Calculated properties

According to MACE-MPA-0 (machine-learned potential), neutral V_Te in cubic RuTe2 (space group Pa-3, #205) (supercell size: 24 atoms, chemical potential limit: Te-rich) has a defect formation enthalpy ΔH_f of 3.75 eV.
According to DFT-PBEsol, neutral V_As in cubic ordered In0.25Ga0.75As (space group P-43m, #215) (vs. pure elements, 32 atoms/cell) has a defect formation enthalpy ΔH_f of 2.70 eV.